{"compound": "Fe3Cu5", "space_group": "P2/m, monoclinic", "method": "PBEsol", "remark": "doubtful", "shortest distance from Fe to its first shell of neighbours [Å]": 2.438, "longest distance from Fe to its first shell of neighbours [Å]": 2.599}